Simulation summary

* Li4MnSb2 in I4/mcm: PBE lattice constant a 10.81 Å, lattice constant c 4.774 Å
* rhombohedral Al₆ScInN₈ in R3̄m, +2% (0001) biaxial strain, out-of-plane dimension fixed: PET-OMAD-S+D3(BJ) (machine-learned potential) energy relative to the unstrained cell 14.54 meV/atom, mean in-plane stress, positive in tension 12.28 GPa